{"compound": "Bi2Sb2S3TeSe2", "space_group": "Cm", "method": "r2SCAN meta-GGA", "electron band mass [m₀]": 0.18}